Computed values

When LaCuTeSe (#14) is calculated with r2SCAN+rVV10, the bulk modulus B0 is 62 GPa. We ran DFT-r2SCAN on NaTa11B4Bi2 (#25) and found that its bulk modulus B0 is 126 GPa. We ran DFT-r2SCAN on CaY2ThC5 (#10) and found that its bulk modulus B0 is 92 GPa. We ran DFT-r2SCAN on HfAuAl (#216) and found that its bulk modulus B0 is 135 GPa. We ran DFT-r2SCAN on Cs2Ca2HfTa2O10 (#14) and found that its bulk modulus B0 is 64 GPa. When Ni4Pd (#71) is calculated with DFT-r2SCAN, the bulk modulus B0 is 206 GPa. We ran DFT-r2SCAN on Er4Mg3Si2 (#10) and found that its bulk modulus B0 is 56 GPa. When TaPd3 (#194) is calculated with DFT-r2SCAN, the bulk modulus B0 is 227 GPa. When Rb2CaCdF6 (#26) is calculated with DFT-r2SCAN, the bulk modulus B0 is 56 GPa. We ran DFT-r2SCAN on Ta5Mo2C5 (#139) and found that its bulk modulus B0 is 313 GPa. We ran DFT-r2SCAN on Th5Be4Ga2Ge2Si3 (#187) and found that its bulk modulus B0 is 105 GPa. We ran DFT-r2SCAN on ScZr2Pd2 (#139) and found that its bulk modulus B0 is 125 GPa. We ran DFT-r2SCAN on PdAlF5 (#15) and found that its bulk modulus B0 is 62 GPa. We ran r2SCAN+rVV10 on RbSr5Cr8P8 (Amm2) and found that its bulk modulus B0 is 31 GPa. When Sr2Hf3Te2 (#139) is calculated with DFT-r2SCAN, the bulk modulus B0 is 47 GPa. When LaCo2Ge2 (#139) is calculated with DFT-PBEsol, the bulk modulus B0 is 125 GPa.